We ran optB88-vdW on Nb replacing Zr in intermetallic ScZrBi (I4/mmm) (1 in 10) (remark: doubtful: it includes the strain energy of another functional's geometry) and found that its substitution energy is 0.57 eV. We ran DFT-LDA on the (001) surface of YNi4As2 (P42/mnm) (7.5 Å film) and found that its density of states within about 0.2 eV of the Fermi level is 0.969 states/eV per atom. We ran vdW-DF on a neutral missing Zn atom in lithium zinc aluminum oxide (LiZn2AlO4) (I-42m) (40-atom cell) and found that its theoretical widest gap near the Fermi level is 2.918 eV and its theoretical gap between filled and empty levels is 0.000 eV. When a (10-10) film of MgRh2 (about 13 Å thick) is calculated with HSE12s, the theoretical band gap is 0.00 eV. We ran HSE06 hybrid DFT on Si substituting for Mo in MoAs2 (C2/m) (1 in 12) and found that its density of states within about 0.4 eV of the Fermi level is 0.258 states/eV per atom. When Re replacing Co in B2 CoGa (Pm-3m) (1 in 16) is calculated with optPBE-vdW, the density of states within about 0.4 eV of the Fermi level is 0.543 states/eV per atom. When the neutral Ag self-interstitial in intermetallic Ba3Pd2Ag7 (C2/m) (36-atom cell, from the pure elements) is calculated with HSE06 hybrid DFT (remark: doubtful: it includes the strain energy of another functional's geometry), the formation energy is 2.08 eV. When the intermetallic MgPt2Zn2Ga2 (11-20) surface (R-3m) (4.3 Å film) is calculated with BEEF-vdW (remark: doubtful: it includes the strain energy of another functional's geometry), the surface energy is 0.89 J/m2.